PBE predicts that hafnium titanate (HfTiO4) (space group #14) has a shortest Ti–X distance (X any atom) of 1.957 Å. PBEsol predicts that N2TiZr (space group #12) has a shortest Ti–X distance (X any atom) of 2.124 Å.